Computed values

YScNb2Si2 (Ima2) by HSE06 -> DOS within ~0.4 eV of EF 0.626 states/eV per atom
CoIrAl (F-43m), ↑↑ spin arrangement by WC -> DOS within ~0.4 eV of EF 0.764 states/eV per atom, spin polarization P close to the Fermi level -57.18 %, highest spin magnetic moment among all atomic sites 1.774 μB
W2MoCrN4 (P-62m) by PBEsol -> DOS within ~0.4 eV of EF 0.518 states/eV per atom, spin polarization P close to the Fermi level 2.52 %, highest spin magnetic moment among all atomic sites 0.195 μB, energy per atom referenced to the P-6m2 atomic arrangement -9.532 meV/atom
SiSbTe3 (Cm), Cm atomic arrangement with 63% mixed pairs by r2SCAN+rVV10 -> DOS within ~0.4 eV of EF 0.346 states/eV per atom, E − E(Cm order, 33% unlike pairs) -8.538 meV/atom